Computed values

amorphous In-Ga-Zn oxide (In:Ga:Zn = 1:1:2), O atom (bonded to 1 In, 1 Ga and 2 Zn; 2.49 Å from the defect) at interstitial H (charge -1; as a hydroxyl; nearest metals Zn at 2.3 Å, Zn at 2.4 Å, In at 2.5 Å, Ga at 2.6 Å and Ga at 2.8 Å)
functional: r²SCAN
remark: not checked against measurements; a learned potential made the glass; it may ionize in a larger cell; metals trap two of the electrons, and in HSE06 such forms are almost never as stable as charge +1; without the cell's charged background, about 0.2 eV higher per unit of positive charge; with the core hole its sign may differ
initial-state contribution to the O 1s binding energy shift from the average over O atoms in the defect-free film: -0.26 eV
initial-state oxygen 1s core-electron binding energy minus that of the same atom without the defect: -0.41 eV

substitutional Zn on the Mo site in freestanding 2H-MoTe2 monolayer
functional: dielectric-dependent range-separated hybrid r2SCAN
remark: the defect holds the carrier little better than the perfect sheet does; such values missed their lab check
E(-1/-2) - E_VBM: 1.71 eV
E_CBM - E(-1/-2): 0.20 eV
vacuum-referenced (-1/-2) charge transition level: -3.69 eV

α-quartz silica (space group #154), V_Si–H_i center, charge -2, spin 1/2, about C1 symmetry, nucleus: Si with 4 O at 1.58 to 1.64 Å, 3.71 Å from the atom with the most spin
functional: PBEsol on HSE06 geometries
net spin within the atom's Voronoi cell: 0.009 electrons

the reaction Mo(N(CH3)2)2* → Mo(N(CH3)2)* + N(CH3)2* on Mo(110)
functional: RPBE//rev-vdW-DF2
reaction barrier measured from the adsorbed reactant: 1.04 eV

rock salt-type AlN:Sc (8.33% of cations), fully relaxed, single Al44Sc4N48 SQS
functional: r²SCAN
a: 4.086 Å

cubic Sc-Ni-Sn compound ScNi4Sn (space group #216), relaxed using the r2SCAN functional
functional: r²SCAN
areal ballistic conductance for transport normal to the (001) plane: 0.477 ×10¹⁵ S/m²
areal ballistic conductance for transport normal to the (110) plane: 0.508 ×10¹⁵ S/m²
areal ballistic conductance for transport normal to the (111) plane: 0.517 ×10¹⁵ S/m²

aqueous cleavage of the As-O bond of As(OH)2-OAs(OH)2 (a cluster model of the native oxide of a III-V compound of As) by H2O2 (keeping its O-O bond), direct reaction in 1 M etchant without forming an adduct, 3 extra explicit solvent waters
functional: B3LYP-D4/C-PCM
remark: this method missed its lab check; a lower path may exist
Gibbs free energy rise ΔG (25 °C, between the two barrier-defining points of ωB97M-V): 75.1 kJ/mol

the gas-phase dissociation Sn(dmamp)2⁻ (rearranged) → Sn(dmamp)⁻ (rearranged) + dmamp, dmamp: 1-dimethylamino-2-methyl-2-propoxo
functional: ωB97M-V//ωB97X-D3(BJ)
remark: not checked against measurements; the ion is at best metastable
dissociation energy D_0: 3.46 eV